Calculated properties

GGA-PBEsol predicts that an As_P center in AlP (space group No. 44) (biaxial ε∥ = -1% on (110), doping level 1/16) has a substitution energy E_sub of 0.37 eV.

DFT-LDA predicts that Re substituting for Mo in WMoS2Se2 (space group P3m1) (1 in 4) (remark: doubtful: it includes the strain energy of another functional's geometry) has a substitution energy E_sub of 1.86 eV.